CsRbTe3 (Cmc21), (110) surface, 20.5 Å film by DFT-HSE06 => average nearest-neighbour interatomic distance 3.166 Å, slab thickness between the outermost nuclei 19.95 Å, shortest interatomic distance d$_{min}$ 2.744 Å
LaSi, (001) film, about 12 Å thick, with Zr for the outermost La by DFT-PBEsol => average nearest-neighbour interatomic distance 2.744 Å, out-of-plane distance between the outermost atoms 9.845 Å, separation between a replacement atom and the closest atom in the rest of the thin film 2.752 Å
MgZnIn (P$\bar{6}$m2), (11$\bar{2}$0) surface plane, 13.9 Å thick film by DFT-r2SCAN => average nearest-neighbour interatomic distance 2.823 Å, slab thickness between the outermost nuclei 12.29 Å, shortest interatomic distance d$_{min}$ 2.676 Å
Zr2WVC4, (11-20) film, about 8 Å thick, with Hf for the outermost Zr by DFT-PBEsol => average nearest-neighbour interatomic distance 2.078 Å, out-of-plane distance between the outermost atoms 6.497 Å, separation between a replacement atom and the closest atom in the rest of the thin film 2.159 Å
MnGaB (Cmmm), (1 1 0) surface plane, 11.1 Å thick film by DFT-r2SCAN => average nearest-neighbour interatomic distance 2.082 Å, slab thickness between the outermost nuclei 10.54 Å, shortest interatomic distance d$_{min}$ 1.734 Å
Mg$_{5}$In$_{6}$Ga (Immm), (0 0 1) surface plane, 6.7 Å thick film by DFT-r2SCAN => average nearest-neighbour interatomic distance 3.113 Å, slab thickness between the outermost nuclei 4.681 Å, shortest interatomic distance d$_{min}$ 3.061 Å
CaPd$_{4}$In$_{2}$, (100)-cut slab, slab thickness of about 8 Å, indexed in the ordered cell, In atoms nearest the surface replaced with Tl by DFT-PBEsol => average nearest-neighbour interatomic distance 2.746 Å, out-of-plane distance between the outermost atoms 6.701 Å, separation between a replacement atom and the closest atom in the rest of the thin film 2.830 Å
Ba$_{2}$Pt$_{3}$ (Cmce), (1 1 0) surface plane, 4.9 Å thick film by DFT-r2SCAN => average nearest-neighbour interatomic distance 2.768 Å, slab thickness between the outermost nuclei 4.167 Å, shortest interatomic distance d$_{min}$ 2.555 Å